Crystal; Space group; Case; Method; Result
tetragonal B3N2As; I-4m2, #119; uniaxially strained by +2.25% along [110], zero transverse strain; GFN1-xTB (tight binding); "energy relative to the unstrained cell 6.247 meV/atom; uniaxial stress, positive in tension 10.66 GPa"
NiBi2; C2/m; at 0.5 GPa; WC; volume 23.1 Å³ per atom